Formula	Case	Method	Remark	Result
OH-terminated α-cristobalite SiO2(101) with 4.9 single Si-OH groups per nm²	band of the O-H stretch of weakly hydrogen-bonded OH bonded to Si (the lower in wavenumber of 2 such; one mode per cell) at the reacting site after the step Hf-O-H* + HfCl4 → Hf-O-HfCl3* + HCl (earlier: HfCl4 binds at O-H and loses Cl as HCl, then H2O replaces the grafted group's Cl with OH, releasing HCl (three times)), slab model with a cell area of 1.6 nm²	rev-vdW-DF2	the product may have lower forms	average bond length for the stretching mode 0.982 Å
H/Si(001)-(2×1) (fully covered apart from the reacting sites)	band of the Si-H stretch of SiH2 bonded to C and Cl (2 modes per cell) at the reacting site after the step SiH2Cl2(g) → SiH2Cl* + Cl* (at the two atoms of one dimer (bare Si and bare C)), slab model with a cell area of 2.4 nm²	r²SCAN+rVV10	the product may have lower forms	average bond length for the stretching mode 1.487 Å; longitudinal Cartesian force constant between the bonded atoms 16.0 eV/Å²